Crystal, Space group, System, Functional, Remark, Result
tetragonal AlBiCu2Se4, I-42m, -, N12, -, atomic volume 24.2 A^3/atom
Cd3Be2S5, Imm2, on the lattice of Cd3Be2Se5, DD-r2SCANH, -, computed min. direct gap 2.837 eV
tetragonal CrLiNaO4, I-4, -, DD-RSH-CAM, -, computed min. direct gap 7.506 eV
cubic Laves phase Co2Nb, -, uniaxial strain ∥ [111]: -2.4%, DFT-LDA, -, N(E) within ~0.2 eV of EF 1.569 states/eV per atom
orthorhombic NbZr3HfN5, Imm2, -, r²SCAN, -, atomic volume 11.7 A^3/atom
rhombohedral GaNb4C2, R-3m, uniaxial strain ∥ [11-20]: -2%, GGA-PBEsol, -, "N(E) within ~0.2 eV of EF 0.433 states/eV per atom; strain energy 5.209 meV/atom; uniaxial stress (+ tensile, − compressive) -5.960 GPa"
rhombohedral ZrAl2CaO6, R3, -, GGA-PBEsol, -, formation enthalpy -3.23 eV atom⁻¹
tetragonal NaCsPo, P4/nmm, -, HSE, -, formation enthalpy -1.04 eV atom⁻¹
monoclinic Nb10W, C2/m, -, PET-OMat-S (machine-learned potential), without LO-TO splitting, ω_max(Γ) 210 cm^-1
BaCaAl4Se4Te4, C222, -, GGA-PBEsol, -, computed VBM–CBM gap 1.97 eV
orthorhombic PdBaS2, Cmcm, under biaxial strain of -2% in the (001) plane, DFT-LDA, -, computed VBM–CBM gap 0.53 eV
HfNbS4, P-3m1, on the lattice of HfNbSe4, HSE, -, N(E) within ~0.4 eV of EF 0.325 states/eV per atom